formula; symmetry; method; remark; result
CsHSe; I4mm, tetragonal; r2SCAN+rVV10; doubtful; hole mass (harmonic mean over directions) 1.194 m_e
Sr2Sb2O2S3; C2/m; r2SCAN+rVV10; -; hole mass (harmonic mean over directions) 0.539 m_e
Sr2La2O2Te3; C2/m, monoclinic; PBEsol; -; "hole mass (harmonic mean over directions) 0.381 m_e; shear modulus (Hill average) 18.54 GPa; Young's modulus (Hill average) 48.11 GPa; Poisson's ratio (Hill average) 0.297; longitudinal speed of sound in a polycrystal 3.382 km/s"
SrCa2Se3; P-3m1, trigonal; LDA; -; hole mass (harmonic mean over directions) 0.361 m_e
BeZn2STeSe; C2; PBEsol; -; "hole mass (harmonic mean over directions) 0.294 m_e; shear modulus (Hill average) 32.98 GPa; Young's modulus (Hill average) 84.98 GPa; highest zone-centre vibration of the computed cell 501.2 cm⁻¹; energy of mixing from BeZn2SSe2 and BeZn2STe2 in the Imm2 structure 8.060 meV/atom; Poisson's ratio (Hill average) 0.288"
NaHgPS4; I-4, tetragonal; LDA; -; hole mass (harmonic mean over directions) 1.286 m_e
SrTeF6; Fm-3m, cubic; PBEsol; -; "hole mass (harmonic mean over directions) 1.119 m_e; shear modulus (Hill average) 17.28 GPa; Young's modulus (Hill average) 46.34 GPa; elastic constant C11 127.6 GPa; elastic constant C12 8.91 GPa"
CsK4Cl5; Immm, orthorhombic; r2SCAN; doubtful; hole mass (harmonic mean over directions) 1.362 m_e